Simulation summary

Within r²SCAN, GdPd (Pm3̄m) is found to have a maximum local magnetic moment of 7.12 Bohr magnetons, a saturation magnetization of 0.00 T, a Fermi-level spin polarization magnitude of 0.00 % and a magnetic energy difference ΔE = E_other − EFM (lowest-energy other order) of -5 meV per magnetic atom. Measurements on GdPd (CrB type, Cmcm) find a saturation magnetisation of 2.02 T (polycrystal, 3.95 K, vibrating sample magnetometer).
Hf₂NbPb (P4₂/mmc) was studied in r²SCAN (remark: the magnetic order is undecided), where its maximum local magnetic moment equals 0.10 Bohr magnetons, its saturation magnetization equals 0.08 T, its Fermi-level spin polarization magnitude equals 8 % and its magnetic energy difference ΔE = E_other − EFM (lowest-energy other order) equals 2 meV per magnetic atom.
Within r²SCAN, Mn₃Fe (Pmmm) is found to have a maximum local magnetic moment of 3.63 Bohr magnetons, a saturation magnetization of 1.22 T and a Fermi-level spin polarization magnitude of 34 %.
Within r²SCAN, Co(H2PO2)Cl·H2O (Pbca) is found to have a maximum local magnetic moment of 2.57 Bohr magnetons, a saturation magnetization of 0.00 T and a magnetic energy difference ΔE = E_other − EFM (lowest-energy other order) of -6 meV per magnetic atom.